First-principles data

reaction Mo((CH3)3CN)2(N(CH3)2)2* → Mo((CH3)3CN)2(N(CH3)2)* + N(CH3)2* on Mo(110) precovered with 9.1 H per nm², 1.75 nm² cell
functional: harmonic transition-state theory on r2SCAN+rVV10//rev-vdW-DF2
remark: the same calculation in rev-vdW-DF2 missed its lab check on clean surfaces' barriers; may be too fast, as any rise to the separated fragments isn't counted
log10(k_f/s⁻¹) at 200 °C: 5.6
log10(k_f/s⁻¹) at 300 °C: 6.9
log10(k_f/s⁻¹) at 400 °C: 7.9
log10 of the reactive sticking coefficient at 300 °C, neglecting site blocking by the layer: 0.0

reaction Mo(N(CH3)2)* + H* → Mo* + HN(CH3)2* on Si-terminated tetragonal MoSi2(112)
functional: harmonic transition-state theory on r2SCAN+rVV10//rev-vdW-DF2
remark: the same calculation in rev-vdW-DF2 missed its lab check on barriers; the saddle is only one stage's, and another may be higher; DFT didn't follow the whole path
lg(k_f/s⁻¹) at 200 °C, site-normalised, unit coverages: -4.7
lg(k_f/s⁻¹) at 300 °C, site-normalised, unit coverages: -1.4
lg(k_f/s⁻¹) at 400 °C, site-normalised, unit coverages: 0.8
log10 of the reverse rate constant in s⁻¹ at 300 °C, per site at unit coverages: 5.8

elementary step HCO* + * → CO* + H* on W(110)
functional: harmonic transition-state theory on r2SCAN+rVV10//rev-vdW-DF2
remark: the same calculation in rev-vdW-DF2 missed its lab check on barriers
log10(k_f/s⁻¹) at 200 °C: 4.9
log10(k_f/s⁻¹) at 300 °C: 6.5
log10(k_f/s⁻¹) at 400 °C: 7.6
log10 of the reverse rate constant in s⁻¹ at 300 °C, per site at unit coverages: 3.9

reaction Ru(dmpd)* + H* → Ru* + Hdmpd* on Ru(10-11), Hdmpd: 2,4-dimethyl-1,3-pentadiene, dmpd: 2,4-dimethylpentadienyl
functional: harmonic transition-state theory on optB88-vdW//rev-vdW-DF2
remark: the same calculation in rev-vdW-DF2 missed its lab check on barriers; close to its periodic image, so may depend on the cell's size; the saddle is only one stage's, and another may be higher; DFT didn't follow the whole path; an earlier saddle may be higher
lg(k_f/s⁻¹) at 200 °C, site-normalised, unit coverages: -2.4
lg(k_f/s⁻¹) at 300 °C, site-normalised, unit coverages: 0.3
lg(k_f/s⁻¹) at 400 °C, site-normalised, unit coverages: 2.3
log10 of the reverse rate constant in s⁻¹ at 300 °C, per site at unit coverages: 4.5

reaction TiI4* + SiI3* → TiI3* + SiI4* on the Si-terminated C54-TiSi2(111) surface
functional: harmonic transition-state theory on RPBE//rev-vdW-DF2
remark: close to its periodic image, so may depend on the cell's size
lg(k_f/s⁻¹) at 200 °C, site-normalised, unit coverages: 3.2
lg(k_f/s⁻¹) at 300 °C, site-normalised, unit coverages: 4.8
lg(k_f/s⁻¹) at 400 °C, site-normalised, unit coverages: 6.0
log10 of the reverse rate constant in s⁻¹ at 300 °C, per site at unit coverages: 8.3

cyclo[CCHCHCHCH]* to cyclo[CCCHCHCH]* + H* over Al-terminated θ-CuAl2(001)
functional: harmonic transition-state theory on optB88-vdW//rev-vdW-DF2
remark: the same calculation in rev-vdW-DF2 missed its lab check on barriers; the surface itself rearranges
log10(k_f/s⁻¹) at 200 °C: 1.8
log10(k_f/s⁻¹) at 300 °C: 3.8
log10(k_f/s⁻¹) at 400 °C: 5.2
log10 of the reverse rate constant in s⁻¹ at 300 °C, per site at unit coverages: 4.4

reaction Ir(cod)(Cp)* + O* → Ir(cyclo[CCHCHCHCH])(cod)* + OH* on Ir(111), cod: 1,5-cyclooctadiene
functional: harmonic transition-state theory on rev-vdW-DF2
remark: this method missed its lab check on barriers; a lower path, on which other bonds change too, may exist; only an estimate, as no saddle converged
lg(k_f/s⁻¹) at 200 °C, site-normalised, unit coverages: 6.0
lg(k_f/s⁻¹) at 300 °C, site-normalised, unit coverages: 7.2
lg(k_f/s⁻¹) at 400 °C, site-normalised, unit coverages: 8.2
log10 of the reverse rate constant in s⁻¹ at 300 °C, per site at unit coverages: -14.0

the reaction Co(CH3CH(CH3)NCHCHNC(CH3)CH3)* → Co* + CH3CH(CH3)NCHCHNC(CH3)CH3* on Al/Co-terminated CoAl(110)
functional: harmonic transition-state theory on rev-vdW-DF2
remark: this method missed its lab check on barriers; the saddle has no imaginary mode on a rigid slab; the program warned about an electronic state
log10(k_f/s⁻¹) at 200 °C: 1.7
log10(k_f/s⁻¹) at 300 °C: 3.6
log10(k_f/s⁻¹) at 400 °C: 5.0

reaction NiCp2* + O* → Ni(cyclo[CCHCHCHCH])(Cp)* + OH* on Ni(111)
functional: harmonic transition-state theory on RPBE//rev-vdW-DF2
lg(k_f/s⁻¹) at 200 °C, site-normalised, unit coverages: 0.3
lg(k_f/s⁻¹) at 300 °C, site-normalised, unit coverages: 2.5
lg(k_f/s⁻¹) at 400 °C, site-normalised, unit coverages: 4.0
log10 of the reverse rate constant in s⁻¹ at 300 °C, per site at unit coverages: -5.6

the reaction CH3CNCH3* → CH3NCCH2* + H* on Si-terminated IrSi(011) (axes b < a < c)
functional: harmonic transition-state theory on r2SCAN+rVV10//rev-vdW-DF2
remark: the same calculation in rev-vdW-DF2 missed its lab check on barriers
log10(k_f/s⁻¹) at 200 °C: 2.3
log10(k_f/s⁻¹) at 300 °C: 4.1
log10(k_f/s⁻¹) at 400 °C: 5.3
log10 of the reverse rate constant in s⁻¹ at 300 °C, per site at unit coverages: 5.0

the reaction Mo((CH3)3CNH)((CH3)3CN)(NH)* → Mo((CH3)3CNH2)((CH3)3CN)N* on Mo/N-terminated β-Mo2N(001)
functional: harmonic transition-state theory on r2SCAN+rVV10//rev-vdW-DF2
remark: the same calculation in rev-vdW-DF2 missed its lab check on barriers
log10(k_f/s⁻¹) at 200 °C: -8.1
log10(k_f/s⁻¹) at 300 °C: -4.4
log10(k_f/s⁻¹) at 400 °C: -1.8
log10 of the reverse rate constant in s⁻¹ at 300 °C: 2.4

formation of cyclo[CCCH2CHCHCHCHCH]* and H* from cyclo[CCHCH2CHCHCHCHCH]* on the Cu(111) facet
functional: harmonic transition-state theory on RPBE//rev-vdW-DF2
log10(k_f/s⁻¹) at 200 °C: 3.1
log10(k_f/s⁻¹) at 300 °C: 5.0
log10(k_f/s⁻¹) at 400 °C: 6.3
log10 of the reverse rate constant in s⁻¹ at 300 °C, per site at unit coverages: 6.1